First-principles data

WC-type chromium monocarbide (space group P-6m2) (ε_biax = -3% in the (0001) plane, all other strains zero) was studied in PBE, where its lowest zone-center optical phonon frequency (negative if imaginary) equals 612.7 1/cm.